Calculated properties

trinickel aluminide in Pm$\bar{3}$m, #221, P at a vacancy trap on the Al sublattice, P next to 12 Ni / DFT (r2SCAN) (remark: not checked against measurements; run without spin, though r2SCAN would give the crystal moments) / ZPE-uncorrected E$_{bind}$(P_i–vacancy) with attraction taken as positive 3.76 eV / E$_{bind}$(P_i–vacancy) incl. ZPE (attraction positive) 3.82 eV